Simulation summary

* interface between Ti₃Mo and ZrO₂: r2SCAN (remark: a learned potential made the glass; this method failed a lab check: effective work function on HfO₂) Φ_m,eff 3.773 eV
* film of Ti₂AlC(0001) on Sr₃P₄(010): r2SCAN+rVV10 (remark: this method failed a lab check: work of separation) ideal work of separation (W_sep) 2.96 J/m^2
* largely disordered BeZn on amorphous ZrO2 with 7 O/nm² between them: r2SCAN with HSE06 band edges (remark: a learned potential made the glass; doubtful) p-type SBH 4.152 eV
* interface between crystalline Zr₃MoC₄ and Al₂O₃, with 4.5 interfacial O atoms per nm²: r2SCAN (remark: a learned potential made the glass; this method failed its lab check) Φ_m,eff 3.886 eV
* film of Ni₃Se₂(101̄1) on HfN(100): r2SCAN+rVV10 ideal work of separation (W_sep) 1.99 J/m^2, smallest cross-interface atomic separation 1.90 Å, work function of Ni₃Se₂ minus that of HfN 2.49 eV
* film of Pb(001) on LaScO₃(100): r2SCAN+rVV10 (remark: this method failed a lab check: a work of adhesion's change between two substrates) separation work 0.56 J/m^2, metal–substrate work of adhesion W_a (not exceeding 2σ_metal) 0.56 J/m^2, Young's contact angle 78 degrees
* SrSn₂As₂(0001)/GaP(110) interface: r2SCAN+rVV10 with HSE06 band edges (remark: this method failed a lab check: a barrier's change between two metals on one substrate) n-type SBH 1.17 eV, p-type SBH 1.04 eV
* P63/mmc BaAgP(0001) on P-3m1 CaCd2As2(0001): r2SCAN+rVV10 ideal work of separation (W_sep) 0.98 J/m^2, smallest cross-interface atomic separation 2.61 Å, interface dipole -1.42 eV
* Fd-3m ZnAl2S4(111) on P63/mmc SrIn2P2(0001): r2SCAN+rVV10 with HSE06 band edges hole barrier from ZnAl₂S₄ into SrIn₂P₂ -1.74 eV, electron barrier from SrIn₂P₂ into ZnAl₂S₄ 0.67 eV
* BeSe(110)/Ca₂Al₂O₅(010) heterojunction: r2SCAN+rVV10 with HSE06 band edges hole barrier from BeSe into Ca₂Al₂O₅ 2.19 eV, electron barrier from Ca₂Al₂O₅ into BeSe 0.24 eV
* Fm-3m ZrO2(110) on Cmcm Gd3NbO7(100): r2SCAN+rVV10 ideal work of separation (W_sep) 2.07 J/m^2, smallest cross-interface atomic separation 1.96 Å, interface dipole 1.17 eV
* film of Tl(0001) on MgTiO₃(101̄4): r2SCAN+rVV10 with HSE06 band edges n-type SBH 0.85 eV